First-principles data

Q: What does r2SCAN give for a pair made of a magnesium dopant on a gallium site and a zinc dopant on a gallium site in gallium nitride (net spin 1 μB at charge -1 and 0 μB at charge -2) (remark: the pair isn't bound at some charges; such values missed their lab check)?
A: The reorganisation energy λ for q = -1, starting at the q = -2 equilibrium geometry is 0.24 eV, the Huang–Rhys factor in charge state -1, starting from the geometry of charge state -2 is 4.6, the ħω_eff, charge state q = -1, along the -1/-2 configuration coordinate is 33 meV, the reorganisation energy λ for q = -2, starting at the q = -1 equilibrium geometry is 0.30 eV, the Huang–Rhys factor in charge state -2, starting from the geometry of charge state -1 is 5.4 and the ħω_eff, charge state q = -2, along the -1/-2 configuration coordinate is 40 meV.